Simulation summary

r2SCAN on r2SCAN+rVV10 geometries run on hydroxylated monoclinic HfO2(-111), with 2.3 terminal OH and 2.3 bridging OH per nm², C atom (bonded to 2 O and C) of intact adsorbed acetic acid, coverage 0.76 per nm² (remark: at best metastable, as a reacted form is lower) finished: Bader charge of C (ground state) = 1.63 e
r2SCAN on r2SCAN+rVV10 geometries run on a-Al2O3 with OH coverage of 7.2 nm⁻², C atom (in C2F3O2; bonded to 3 F and C) of reacted CF3COOH (split into C2F3O2 (on Al) and H (on O)), 0.90 nm⁻² coverage (remark: one small patch, and a learned potential made the glass; the surface is metastable, as it has a lower form; other products may be lower) finished: Bader charge of C (ground state) = 1.87 e, Bader charge of C (with the core hole, counting its charge) = 0.94 e, adsorbate's gain of Bader electrons with the core hole (which overstates the charge transfer) = 0.08
r2SCAN on r2SCAN+rVV10 geometries run on 0.25 ML O(hcp)/Ru(0001)-(2×2), C atom (bonded to 3 H and C; 2.4 Å above the adsorbate-free surface's top heavy atom) of intact adsorbed C2H6, 0.99 nm⁻² coverage finished: Bader charge of C (ground state) = 0.04 e, Bader charge of C (with the core hole, counting its charge) = -1.11 e, adsorbate's gain of Bader electrons with the core hole (which overstates the charge transfer) = 0.23
r2SCAN on r2SCAN+rVV10 geometries run on CH3-terminated amorphous SiO2 (4.1 Si-CH3 nm⁻²), C atom (in C4H8O; bonded to H, O and C, and to C of the surface) of reacted butanal (turned into C5H11O (with CH3 from the slab, on Si)), 0.69 nm⁻² coverage (remark: one small patch, and a learned potential made the glass; other products may be lower) finished: Bader charge of C (ground state) = 0.48 e, Bader charge of C (with the core hole, counting its charge) = -0.56 e, adsorbate's gain of Bader electrons with the core hole (which overstates the charge transfer) = 0.63
r2SCAN on r2SCAN+rVV10 geometries run on bare Mo(110), C atom (in C12H11Mo; bonded to H, 2 C and Mo, and to Mo of the surface; C-C 1.43 to 1.45 Å, C-Mo 2.22 Å, C-surface Mo 2.35 Å) of reacted Mo(C6H6)2 (split into C12H11Mo (on Mo) and H (on Mo)), coverage 0.89 per nm² (remark: other products may be lower) finished: Bader charge of C (ground state) = -0.38 e, Bader charge of C (with the core hole, counting its charge) = -1.29 e, adsorbate's gain of Bader electrons with the core hole (which overstates the charge transfer) = 0.86
r2SCAN on r2SCAN+rVV10 geometries run on pristine (010) facet of Pnma NiSi (smallest lattice constant b), C atom (bonded to 3 H and O) of intact adsorbed MeOH, 0.89 nm⁻² coverage (remark: the thin slab distorts; the surface is metastable, as it has a lower form) finished: Bader charge of C (ground state) = 0.32 e, Bader charge of C (with the core hole, counting its charge) = -0.67 e, adsorbate's gain of Bader electrons with the core hole (which overstates the charge transfer) = 0.47
r2SCAN run on 4H-SiC (P63mc), interstitial O next to interstitial O, 4H polytype, charge 0, on the C site with 4 Si at 1.88 to 1.90 Å finished: Bader charge of C (one atom 0.9 Å from the defect's centre) = -0.28 e, Bader charge of Si (one atom 1.5 Å from the defect's centre) = 2.86 e, Bader charge of Si (mean over 2 atoms 2.4 Å from the defect's centre) = 2.74 e, Bader charge of C (mean over 2 atoms 2.6 Å from the defect's centre) = -2.71 e, Bader charge of Si (one atom 2.7 Å from the defect's centre) = 2.84 e, Bader charge of C (one atom 2.9 Å from the defect's centre) = -2.71 e
r2SCAN run on monoclinic ZrO2 (P2_1/c), C_O-C_O complex, charge -2, on the O site with 4 Zr at 2.15 to 2.27 Å and the O site with 3 Zr at 2.05 to 2.16 Å, atom: C with 1 C at 1.52 Å and 4 Zr at 2.13 to 2.29 Å, part of the defect finished: Bader charge of C (ground state) = -1.39 e
r2SCAN on r2SCAN+rVV10 geometries run on Si(100)-(2×1) with the dangling bond of every dimer atom saturated by one Cl, C atom (bonded to 2 N, and to Si of the surface) of intact adsorbed 1,3-dimethylimidazol-2-ylidene, 0.85 nm⁻² coverage (remark: a bond of the surface opens; less sure, as electrons probably drifted into a level that the hole pulls down) finished: Bader charge of C (with the core hole, counting its charge) = -0.36 e, adsorbate's gain of Bader electrons with the core hole (which overstates the charge transfer) = 0.31
r2SCAN on r2SCAN+rVV10 geometries run on bare (111)-oriented rhodium surface, C atom (in CO; bonded to O, and to 3 Rh of the surface; one of 2 alike) of reacted Mo(CO)6 (split into C4MoO4 (on Rh) and 2 × CO (on Rh)), 1.01 nm⁻² coverage (remark: other products may be lower) finished: Bader charge of C (ground state) = 0.77 e, Bader charge of C (with the core hole, counting its charge) = 0.08 e, adsorbate's gain of Bader electrons with the core hole (which overstates the charge transfer) = 1.16
r2SCAN on r2SCAN+rVV10 geometries run on Ir(111)-(2×2)-O (θ = 1/4, fcc sites), C atom (in CH3Al; bonded to 3 H and Al) of reacted AlHMe2 (split into CH3Al (on Ir and O), H (on Ir) and CH3 (on O)), 0.98 nm⁻² coverage (remark: other products may be lower) finished: Bader charge of C (ground state) = -0.72 e, Bader charge of C (with the core hole, counting its charge) = -1.35 e, adsorbate's gain of Bader electrons with the core hole (which overstates the charge transfer) = 0.34
r2SCAN on r2SCAN+rVV10 geometries run on clean (110) surface of RuAl, C atom (in C8H24N4Ta; bonded to 3 H and N; one of 8 alike) of reacted Ta(NMe2)5 (split into C8H24N4Ta (on Al and Ru), C2H5N (on Al and Ru) and H (on Ru)), 1.00 nm⁻² coverage (remark: other products may be lower) finished: Bader charge of C (ground state) = 0.28 e, Bader charge of C (with the core hole, counting its charge) = -0.79 e, adsorbate's gain of Bader electrons with the core hole (which overstates the charge transfer) = 0.62, range of the initial-state C 1s shifts over the like atoms (highest less lowest) = 0.60 eV